DFT results

Mg6VO8 (No. 139) | r2SCAN+U | calculated band-gap energy 1.27 eV
Ir3O6(O2) (No. 14), (100) face, slab: large | RPBE | DFT-RPBE H2O adsorption energy -0.09 eV
PbS4 (No. 92) | r2SCAN+rVV10 | formation enthalpy -0.20 eV/atom
YAg4Sc3S8 (No. 156) | DFT-r2SCAN | crystallographic density Dx 4.40 g/cm³ | formation energy with respect to competing phases 14 meV/atom | energy of cohesion 4.65 eV/atom
Gd6CrO12 (No. 148) | DFT-r2SCAN | formation enthalpy -3.26 eV/atom
BaLa2O4 (No. 227) | DFT-r2SCAN | average volume per atom 20.6 A^3/atom
TaPd2Pt (I4/mmm) | DFT (LDA) | formation enthalpy -0.62 eV/atom
ordered Hg0.25Zn0.75Te (No. 121) | DFT-r2SCAN | shear modulus 22 GPa | elastic modulus (E) 57 GPa
Rb2K4Mg3Si3Te6Se6 (Cmm2) | DFT-HSE06 | calculated smallest direct band-gap energy Eg,dir 2.60 eV | calculated E_gap with SO coupling 2.37 eV
Ca15Mg6Sb4As2S12 (No. 143), neutral V_S, S-rich | r2SCAN+rVV10 | energy of formation 4.41 eV
Rb4Sr2ZrNbO7N (P1) | r2SCAN+rVV10 | total magnetic moment per atom 0.00 μB/atom
NaHoCd2O4 (No. 65) | DFT-r2SCAN | Eb (hydrogenic donor) 15.0 meV | hydrogenic donor radius 30.7 Å | static dielectric constant for point-charge screening 15.6
BaRh4Al4 (No. 129) | r2SCAN+rVV10 | average volume per atom 17.2 A^3/atom
TiFeSb (No. 186) | DFT-r2SCAN | formation enthalpy -0.26 eV/atom
ordered BaHf0.5Zr0.5O3 (No. 225), (100) face | DFT-r2SCAN | γ_surf 1.21 J/m²
TiSn7O16 (No. 5) | G0W0@r2SCAN, before the exciton | one-shot GW bandgap before subtracting the exciton binding energy 4.06 eV